Computed values

POCl3 (space group Pmn21) (at 1.5 GPa) was studied in B3LYP, where its strong-absorption onset (α = 10 μm⁻¹) equals 7.519 eV, its reflectivity at 589 nm equals 6.198 %, its optical constant n at 589 nm equals 1.663, its extinction coefficient κ (λ = 589 nm) equals 0.000, its optical constant n at 193 nm equals 1.912 and its extinction coefficient κ (λ = 193 nm) equals 0.000.

Within rVV10, C6Cl4O2 (space group P21/c) (at 3 GPa) is found to have a calculated energy band gap of 0.92 eV.

Within HSE06, hexagonal Sc2NbB6 (space group P6/mmm) (shear strain of +1.8% between the [11-20] and [1-100] directions) is found to have a calculated energy band gap of 0.00 eV.

HfSc3Zn8 (space group P3m1) was studied in MACE-MPA-0 (machine-learned potential), where its C44 equals 44.63 GPa, its Hill-averaged Poisson ratio equals 0.270, its longitudinal sound velocity v_l (polycrystalline) equals 4.588 km s⁻¹, its polycrystalline transverse sound velocity equals 2.577 km s⁻¹ and its θ_D^el equals 334.2 K.

hexagonal VNiBi (space group P6_3/mmc) was studied in PBEsol (remark: not the ground state), where its formation energy equals 0.25 eV/atom.

CsInMo2O8 (space group P-3m1) (+2.4% uniaxial strain along [11-20]) was studied in PBEsol (remark: doubtful), where its electron effective mass equals 2.54 m_e.

Al5GaAs5Se (space group P1) (on the lattice of ScAl5As5Se) was studied in r2SCAN, where its calculated energy band gap equals 0.00 eV.

Within PBEsol, monoclinic Fe9Ge (space group C2/m) (+2.4% uniaxial deformation along [001]) is found to have a longest Fe bond length in the first coordination shell of 2.919 Å and an average transverse strain of -0.471 %.

Within PBEsol, trigonal ordered Cd0.625Hg0.375S (space group P3m1) (P3m1 atomic arrangement with 25% mixed pairs) is found to have a formation energy of -0.48 eV/atom.

Within B3PW91, rhombohedral La2GeCl2 (space group R-3m) ((0001) biaxial strain, ε = +2.4%) is found to have a calculated energy band gap of 1.42 eV.

Within SCAN, cubic BaCrF6 (space group Fm-3m) is found to have a net magnetization of 0.25 μB/atom.

Within MACE-MPA-0 (machine-learned potential), corundum-type Mg4Ta2O9 ((0001) biaxial strain, ε = -1.5%) is found to have an E(ε) − E(0) of 5.245 meV atom⁻¹ and a mean in-plane normal stress in the tension-positive convention of -5.118 GPa.